{"compound": "O(2×1)/Mo(110) with threefold-hollow adsorption at θ_O = 0.5", "system": "Cl atom (in BCl2; bonded to B, and to Mo of the surface) of reacted BCl3 (split into BCl2 (on Mo and O) and Cl (on Mo)), surface coverage 0.89 nm⁻²", "method": "PBEsol ΔSCF on r2SCAN+rVV10 geometries", "remark": "not checked against measurements; other products may be lower", "core-level Cl 2p3/2 binding-energy shift (relative to Cl bonded to B in gaseous BCl3, after adding the adsorbate-free surface's work function) [eV]": -1.54}
{"compound": "SiC", "space_group": "P6₃mc, #186", "system": "(4,2) single Shockley-type stacking fault on (0001), 6H, Zhdanov sequence towards the Si face, in-plane biaxial compression of 2%, periodic images of the fault 45 Å apart", "method": "HSE06 on r2SCAN geometries", "remark": "not checked against measurements; a shift away from the gap comes only from the repetition", "calculated band gap narrowing [eV]": 0.180, "valence band edge relative to the perfect crystal's [eV]": -0.004, "conduction band edge relative to the perfect crystal's [eV]": -0.184}
{"compound": "Hf₀.₅Zr₀.₅O₂ with the monoclinic P21/c structure, Mg acceptors on 3.12% of the cation sublattice, O-site vacancies (1.56%) providing charge compensation", "system": "Zr₁₆Hf₁₅MgO₆₃ SQS supercell, one configuration, matched to the polar phase's (111) plane at -1% biaxial strain, own lowest-energy orientation", "method": "r2SCAN", "remark": "not checked against measurements; the monoclinic phase is strongly distorted", "mean static permittivity (at fixed strain)": 23.3, "static permittivity normal to the film (at fixed strain, with its long axis at about 55° to the film's normal, its twofold axis at about 55° to the film's normal and the normal within its acute angle)": 21.2, "mean optical permittivity": 4.63, "lowest principal static permittivity (at fixed strain)": 16.2, "middle principal static permittivity (at fixed strain)": 22.3, "highest principal static permittivity (at fixed strain)": 31.5}
{"compound": "β-Si₃N₄", "system": "(Va_N–Hᵢ) defect complex, charge +2, on the N site with 3 Si at 1.73 Å, atom: Si with 3 N at 1.66 Å, 2.4 Å from the defect", "method": "r2SCAN ΔSCF", "remark": "such values missed their lab check; the frozen core may make Si's shifts 10 to 20% too large", "core-level Si 2p binding-energy shift (relative to the perfect crystal) [eV]": 1.73, "initial-state part of the Si 2p shift (relative to the perfect crystal) [eV]": 1.85, "final-state (screening) part of the Si 2p shift (relative to the perfect crystal) [eV]": -0.12}